First-principles data

compound	space group	functional	mean atomic volume [Å^3/atom]
Ir-Zn compound Ir3Zn2	#166	r2SCAN	13.9